Calculated properties

Calculations on the protolysis reaction NbBr₅(g) + CH₃CH(CH₃)OH(g) → Nb(CH₃CH(CH₃)O)Br₄(g) + HBr(g) with ωB97M-V//ωB97X-D3(BJ) yield a ratio of the Eckart tunneling-corrected to the uncorrected rate constant for the highest TS at 100 °C of 1, a ratio of the Eckart tunneling-corrected to the uncorrected rate constant for the highest TS at 200 °C of 1, a ratio of the Eckart tunneling-corrected to the uncorrected rate constant for the highest TS at 300 °C of 1 and a ratio of the Eckart tunneling-corrected to the uncorrected rate constant for the highest TS at 400 °C of 1.
With ωB97M-V/SMD//B3LYP-D4 with no outer waters and a literature proton hydration energy, we obtain for the aqueous half-reaction [Cu(H2PO2)(H2O)5]⁺ + e⁻ ⇌ [Cu(H2PO2)(H2O)2] + 3 H2O (ligand, in any protonation state: hypophosphite) (remark: this method missed its lab check; the method's mean absolute error on like measurements is 0.49 V) a standard reduction potential vs. SHE of 0.60 V.
Calculations on a C atom (in C4H10Al; bonded to 2 H, C and Al; C-C 1.54 Å, C-Al 1.97 Å) of reacted AlEt3 (split into C4H10Al (on O) and C2H5 (on Zn)) on (0001) face of wurtzite-structure ZnO after hydroxylation, carrying 5.6 OH bridges per nm² (adsorbed at an areal density of 0.92/nm²) with r²SCAN ΔSCF on r²SCAN+rVV10 geometries (remark: not checked against measurements; the slab has an unscreened polarization field; other products may be lower) yield a ΔE_B(C 1s) with C bonded to 2 H, C and Al in gas-phase AlEt3 as zero of -2.67 eV, an initial-state effect on the C 1s BE shift, referenced to C with 2 H, C and Al neighbours in gas-phase triethylaluminium of -1.84 eV and a final-state term of the C 1s CLS (total minus initial-state part) relative to C bonded to 2 H, C and Al in gaseous AlEt3 of -0.83 eV.
Calculations on the ligand transfer Cl* + Hacac → acac* + HCl, which hands acac to a top Ga atom (originally bonded to 3 N and 2 Cl) on Cl-covered GaN(0001) having three Cl atoms for each four uppermost Ga (1.05 nm^2 surface supercell) with r²SCAN+rVV10 (remark: this method missed its lab check on barriers; a higher saddle may lie on the way; includes a rearrangement after desorption; other bonds change too; the polar slab has an unscreened field) yield a max_(i<j) (E_j − E_i) along the reaction path, including desorption of 0.84 eV.
Calculations on a Cl atom (bonded to Si, and to Pt of the surface) of intact adsorbed SiMe3Cl on clean Pt(111) (adsorbed at an areal density of 0.94/nm²) with PBEsol ΔSCF on r²SCAN+rVV10 geometries (remark: not checked against measurements; at best metastable, as a reacted form is lower) yield a core-level Cl 2p3/2 binding-energy shift (relative to Cl bonded to Si in gaseous SiMe3Cl, after adding the adsorbate-free surface's work function) of -0.63 eV.
With PBEsol ΔSCF on r²SCAN+rVV10 geometries, we obtain for a Cl atom (bonded to Nb; Cl-Nb 2.36 Å; one of 4 alike) of intact adsorbed NbCl5 on (101) face of alpha-cristobalite SiO₂ carrying 4.9 hydroxyls per square nanometre as single silanols (adsorbed at an areal density of 0.61/nm²) (remark: not checked against measurements) a core-level Cl 2p3/2 binding-energy shift relative to Cl bonded to Nb in gaseous NbCl₅, a mean over 5 such atoms of -1.18 eV.
With optB86b-vdW, we obtain for a 4-layer stack of BN in Ab Ca Ab Bc stacking (anion positions in capital letters, lowest atomic plane first) (remark: not checked against measurements; this method probably binds layers somewhat too strongly) an interlayer binding energy per interface of 25.34 meV/Å².
With r²SCAN ΔSCF, we obtain for a Zn atom (neighbours O at 1.88, 1.93, 1.99 and 2.07 Å; nearest metal Zn at 2.63 Å) in non-crystalline Ga-Zn oxide of metal composition Ga:Zn = 1:1 (defect-free, melt-quenched sample 3) (remark: not checked against measurements; a learned potential made the glass) a Zn 2p binding energy relative to the average for zinc in the defect-free film of 0.02 eV.
With rev-vdW-DF2, we obtain for cyclo[C(CH3)(CHC(CH3)(O))OSi] adsorbed on Rh(100) a net QTAIM charge on the adsorbate of 0.32 e, a ΔΦ upon adsorption (1 adsorbate per 1.16 nm²) of -0.45 eV and a largest harmonic frequency of the adsorbed species of 3044 cm-1.
With r²SCAN with half a core hole, we obtain for an O atom (neighbours Ga at 1.84 Å (which has 4 O), Ga at 1.87 Å (4 O), Zn at 1.93 Å (4 O)) in non-crystalline Ga-Zn oxide of metal composition Ga:Zn = 2:1 (undefected host, quenched structure no. 5, broadening width 1 eV, energies corrected to reproduce the experimental peak in ZnO) (remark: not checked against measurements; a learned potential made the glass) an O K-edge XANES peak height (absolute cross section, peak 1 of 3) of 0.97 Mb, an O K-edge XANES peak height (absolute cross section, 2nd of 3 peaks) of 1.08 Mb and a σ_peak (O K-edge XAS, peak 3 of 3) of 0.93 Mb.
With r2SCAN, we obtain for O-site vacancy in 5:1 Ga:Zn amorphous oxide (cation atomic ratio) (E_F at the CBM, referenced to ½O₂) (remark: a learned potential made the glass; not checked against measurements) a σ_Ef at the most stable site, over samples, q = +2 of 0.20 eV.
With r2SCAN, we obtain for C interface diffusion at the Ir(111) ∥ TaN(0001) CSL interface (WC-type TaN, N termination) (surface cell ratio 16:13, misorientation 13.9°, ε1 = 2.7% and ε2 = 2.7% in TaN) (remark: this method missed its lab check; an idealized interface) a segregation energy, E_seg, with respect to the most stable bulk site in Ir (negative for attraction) of -2.02 eV.
Calculations on a C atom (in a molecule with no bond to the surface; bonded to H, 2 C and Ru; one of 5 alike) of intact adsorbed (2,4-dimethylpentadienyl)(ethylcyclopentadienyl)ruthenium on amorphous Al₂O₃ with a surface OH density of 7.2 nm⁻² (adsorbed at an areal density of 0.90/nm²) with PBEsol ΔSCF on r²SCAN+rVV10 geometries (remark: not checked against measurements; one small patch, and a learned potential made the glass; the surface is metastable, as it has a lower form) yield a core-level C 1s binding-energy shift (relative to C bonded to H, 2 C and Ru in gaseous Ru(EtCp)(dmpd), a mean over 5 such atoms) of -0.30 eV.
Calculations on the aqueous cleavage of the Si-Si bond of Si(SiH3)3-SiH3 (a cluster model of silicon) by F⁻ with NH4⁺ (3 further explicit waters, etchant at 1 mol/L, its parts already together, direct path with no adduct) with ωB97M-V/SMD//B3LYP-D4 (remark: this method missed its lab check) yield an electronic energy of the entrance-channel complex relative to the separated-reactant asymptote of -23.5 kJ mol⁻¹, an E_el(INT, bond broken, new group on the center) − E_el(separated reactants) of 62.7 kJ mol⁻¹, a second-step (H transfer) transition-state electronic energy relative to the reactants at infinite separation of 96.3 kJ mol⁻¹ and an electronic energy ΔE of the product complex referenced to the free reactants of -51.9 kJ mol⁻¹.
Calculations on a suspended (111)-oriented film, 1.73 nm in thickness, of AuAl₂ in Fm3̄m (15 atomic layers, Al termination top and bottom, bulk-truncated d_12(Al–Au) = 0.87 Å) with r2SCAN yield an optimized spacing between layers 1 and 2, counted from the top surface of 0.699 Å, an optimized spacing between layers 2 and 3, counted from the top surface of 0.848 Å and an optimized spacing between layers 3 and 4, counted from the top surface of 1.747 Å.
With HSE06, we obtain for Si on Hf's site next to a vacancy of O in HfZrO4 in Pc (polar orthorhombic phase, Hf and Zr in alternate (001) planes, charge +1, spin 1/2, on the O site with 2 Hf and 2 Zr at a mean 2.19 Å, about C1 symmetry, nucleus: Si with 5 O at 1.72 to 1.87 Å, part of the defect, 3.79 Å from the atom with the most spin) (remark: this charge is never the stable one; the isotropic part lacks core polarization) a ²⁹Si principal hyperfine coupling constant (smallest in magnitude) of -5.77 MHz, a middle principal silicon-29 HFC value by magnitude of -5.84 MHz and a silicon-29 hyperfine interaction along the principal axis of strongest coupling of -6.96 MHz.
With HSE06 ΔSCF on r²SCAN+rVV10 geometries, we obtain for a C atom (in C2H6GaO; bonded to 2 H, C and Ga) of the adsorbed product of the step O-GaEt2* + H2O → O-GaEt(OH)* + C2H6 (earlier: GaEt3 binds at O-H and loses Et as C2H6) on hydroxylated β-Ga2O3(010), with 5.8 terminal OH and 5.8 bridging OH per nm² (coverage 0.73 per nm²) (remark: not checked against measurements; the product may have lower forms) a core-level C 1s binding-energy shift relative to C bonded to 2 H, C and Ga in gaseous GaEt3 of -0.04 eV.
Calculations on La substituting for In in wurtzite InN in P6₃mc (zero net charge) with r2SCAN yield a distance of the lanthanum atom from its nominal lattice position of 0.04 Å.
Calculations on the wet-etch reaction in which aqueous H₂F₃⁻ cleaves the Si-O bond of Si(OH)₃-OPO(OH)₂ (a molecular model of phosphosilicate glass) (1 M etchant, 3 more waters treated explicitly, associative channel) with PBE0-D3(BJ)/SMD//B3LYP-D4 (remark: this method missed its lab check) yield a Δ‡G at 25 °C (greatest increase from the reactants or any preceding local minimum) of 43.8 kJ mol⁻¹ and a log₁₀(k_TST/s⁻¹) per bond (25 °C, [etchant] = 1 M) of 5.1.
Calculations on a single Os adatom on bare AlN(10-10) with transition-state theory on HSE06//r²SCAN+rVV10 with r²SCAN+rVV10's prefactor (remark: the same calculation in r2SCAN+rVV10 missed its lab check on barriers; assumes that the spin changes freely along the path; functionals disagree on its spin) yield a k_hop,2 per path, second-easiest direction (T = 25 °C) of 2.4e-11 s⁻¹, a k_hop,2 per path, second-easiest direction (T = 100 °C) of 1.3e-06 s⁻¹, a k_hop,2 per path, second-easiest direction (T = 250 °C) of 0.30 s⁻¹ and a k_hop,2 per path, second-easiest direction (T = 400 °C) of 290 s⁻¹.
Calculations on wurtzite AlN with Mg on 8.33% of the cation sites and Si on 8.33% of the cation sites ((0001) film at -3% biaxial strain, one quasi-random Al40Mg4Si4N48 cell, uniform polarization reversal through the layered hexagonal structure) with r2SCAN (remark: not checked against measurements) yield a polarisation switching barrier of 664.9 meV per formula unit, an E_reversed − E_initial (dopants fixed in place) of 2.1 meV per formula unit and a c-axis spontaneous polarization, half the polarization change on switching of 149.5 μC/cm2.
Calculations on SiH₃N(CH₃)₂ on Si-terminated TaSi₂(101̄2) with a preadsorbed CH₃ density of 7.9 × 10¹⁴ cm⁻² (cell cross-section 1.53 nm^2) with RPBE//rev-vdW-DF2 (remark: the same calculation in rev-vdW-DF2 missed its lab check on clean surfaces; the surface itself rearranges; an adsorbed state may be short-lived; it may split as it lands; the layer has a lower arrangement that the search missed) yield an adsorption energy E_ads (negative = bound) of 0.18 eV.
Calculations on Ru substituting for Ge in tetragonal GeO₂ (charge 0, spin 1, about D2h symmetry, nucleus: Ru with 6 O at 1.95 Å, part of the defect and with the most spin) with DD-PBE0 on HSE06 geometries (remark: transition-metal guests' couplings missed their lab check; the orbital term is left out, and may be large) yield a ¹⁰¹Ru Fermi-contact hyperfine parameter of 81.8 MHz and a ¹⁰¹Ru uniaxial hyperfine parameter (A∥ − A_iso)/2 of -18.9 MHz.
With RPBE//rev-vdW-DF2, we obtain for atomic Cl adsorbed on Co/Si-terminated CoSi(100) precovered with 0.6 iPr-dad per nm² (1.56 nm² cell, iPr-dad: 1,4-diisopropyl-1,4-diazabutadiene) (remark: the same calculation in rev-vdW-DF2 missed its lab check on clean surfaces) an adsorption energy E_ads (negative = bound) of -3.03 eV.
With HSE06, we obtain for interstitial H in the HfO₂/Si(001) interface region (0.5 Å into the Si from interface 2, the lower (001) face of Si against HfO2, bonded to 1 O at charge +1, bonded to 2 Hf at charge -1) (remark: one site in one model; one charge is only metastable; its depth differs with its charge; this method missed its lab check; includes rebonding) an E − E_v of Si for the vertical 0 → -1 transition of 0.90 eV, an E_relax after vertical transition (0 → -1) of 1.44 eV and an offset ΔQ of the potential energy minima in the configuration coordinate diagram, 0/-1 of 25.2 amu^½ Å.
With HSE06, we obtain for a defect pair of Mg substituting for Si and Al substituting for Si in β-Si₃N₄ (charge 0, spin 1/2, about C1 symmetry, nucleus: Al with 4 N at 1.79 to 1.96 Å, part of the defect, 4.65 Å from the atom with the most spin) (remark: the isotropic part lacks core polarization) an a_iso(²⁷Al) of -0.57 MHz and a ²⁷Al dipolar hyperfine coupling b (A_∥ = a_iso + 2b) of 0.21 MHz.
Calculations on Si(100)-(2×1):H (one H on each dimer atom) after adsorbing 2.5 HF per nm² (1.18 nm^2 surface supercell) with r²SCAN+rVV10 (remark: a rebuilt layer, which a real surface needn't reach) yield a mean net atomic charge (Bader) before modification, surface Si that gains 1 added H neighbours of 0.45 e and a q_Si from Bader analysis, averaged over surface Si with 1 bonded added H, after modification of 1.15 e.
With r2SCAN, we obtain for an additional Ir atom in organosilicate glass (SiCOH) with a 25% fraction of CH₂ bridging groups (charge +1 e, most stable site in each amorphous cell, cell-averaged) (remark: this method missed its lab check; the glass is a bond-switching model) a nearest-neighbor distance of Ir of 1.73 Å.
Calculations on gaseous LuBr2 (name: lutetium dibromide) with binary-encounter-Bethe (BEB) theory on G0W0 levels//ωB97X-D3(BJ) (remark: not checked against measurements) yield an electron-impact total ionization cross section (TICS) at 8 eV of 0.0986 Å², an electron-impact total ionization cross section (TICS) at 10 eV of 0.384 Å², an electron-impact total ionization cross section (TICS) at 12 eV of 1.33 Å², an electron-impact total ionization cross section (TICS) at 15 eV of 3.82 Å², an electron-impact total ionization cross section (TICS) at 20 eV of 7.04 Å² and an electron-impact total ionization cross section (TICS) at 30 eV of 10.7 Å².
With rev-vdW-DF2, we obtain for the elementary step CH₃N(CH₃)CH₂CH(O)N(CH₃)CH₃* + * → CH₃N(CH₃)CH₂CHN(CH₃)CH₃* + O* on Co(0001) (remark: this method missed its lab check) a forward barrier E_a,fwd, referenced to the adsorbed reactant of 0.58 eV.
Calculations on an orthorhombic (Pca2_1) Hf₀.₅Zr₀.₅O₂(001) ferroelectric capacitor with Ti-terminated TiN(111) electrodes at zero bias (8 cation planes thick, ordered alloy, rock-salt TiN strained to fit the film, single domain, polarization counted from cubic fluorite, with Al in place of all the outermost cations and 1/2 O removed for each outermost cation at its top interface, polarized toward the top interface) with PBEsol with a finer k-mesh on r²SCAN+rVV10 geometries (remark: the same calculation in HSE06 missed its lab check; an interface reacted) yield a conduction-band offset from the electrode Fermi level (P away from the interface) of 0.72 eV, a Φ_n (P pointing toward the interface) of 0.47 eV, a depth of the valence-band maximum below the electrode Fermi level (P away from the interface) of 3.30 eV and a hole Schottky barrier height with polarization pointing toward the interface of 3.56 eV.
Calculations on a defect pair of Y substituting for Ti and Al substituting for Ti in anatase TiO₂ in I4₁/amd (charge state 0) with r2SCAN (remark: such values missed their lab check) yield an O 1s E_B(defective) − E_B(pristine) in the initial-state picture for an atom 3.6 Å from the defect centre of 0.02 eV, an O 1s E_B(defective) − E_B(pristine) in the initial-state picture for an atom 4.1 Å from the defect centre of -0.16 eV and an O 1s E_B(defective) − E_B(pristine) in the initial-state picture for an atom 5.9 Å from the defect centre of 0.45 eV.